Ru2B3 (P6_3/mmc), N replacing B (6-fold site), substitution level 1/24 / MACE-MPA-0 (machine-learned potential) / substitution energy E_sub: 1.8 eV